Calculated properties

r²SCAN predicts that MgIr₆P₄ (P-6m2) has an imaginary dielectric function ε2 (interband only) at 3 eV of 18 and an imaginary dielectric function ε2 (interband only) at 5 eV of 11.

r²SCAN predicts that Sr₂LaAu₂ (P4/mbm) has an imaginary dielectric function ε2 (interband only) at 0.5 eV of 58, an imaginary dielectric function ε2 (interband only) at 0.75 eV of 51, an imaginary dielectric function ε2 (interband only) at 1 eV of 37, an imaginary dielectric function ε2 (interband only) at 1.25 eV of 25, an imaginary dielectric function ε2 (interband only) at 1.5 eV of 16 and an imaginary dielectric function ε2 (interband only) at 2 eV of 12.

r²SCAN predicts that TiTaC₂ (R-3m) has an imaginary dielectric function ε2 (interband only) at 3 eV of 13 and an imaginary dielectric function ε2 (interband only) at 5 eV of 11.

r²SCAN gives HfZr₃C₃N (R3m) an imaginary dielectric function ε2 (interband only) at 3 eV of 10 and an imaginary dielectric function ε2 (interband only) at 5 eV of 9.6.

r²SCAN gives TaNi₂Ir (Cmcm) an imaginary dielectric function ε2 (interband only) at 0.5 eV of 38, an imaginary dielectric function ε2 (interband only) at 0.75 eV of 35, an imaginary dielectric function ε2 (interband only) at 1 eV of 39, an imaginary dielectric function ε2 (interband only) at 1.25 eV of 47, an imaginary dielectric function ε2 (interband only) at 1.5 eV of 45 and an imaginary dielectric function ε2 (interband only) at 2 eV of 33.

r²SCAN predicts that NiIrZn (I4mm) has an imaginary dielectric function ε2 (interband only) at 3 eV of 13 and an imaginary dielectric function ε2 (interband only) at 5 eV of 6.3.

r²SCAN+rVV10 predicts that Ag₂GeTe₃ (Imm2) has an imaginary dielectric function ε2 (interband only) at 0.5 eV of 12, an imaginary dielectric function ε2 (interband only) at 0.75 eV of 9.3, an imaginary dielectric function ε2 (interband only) at 1 eV of 7.6, an imaginary dielectric function ε2 (interband only) at 1.25 eV of 6.2, an imaginary dielectric function ε2 (interband only) at 1.5 eV of 6.6 and an imaginary dielectric function ε2 (interband only) at 2 eV of 4.9.

r²SCAN gives TaNbMo (I4mm) an imaginary dielectric function ε2 (interband only) at 3 eV of 22 and an imaginary dielectric function ε2 (interband only) at 5 eV of 21.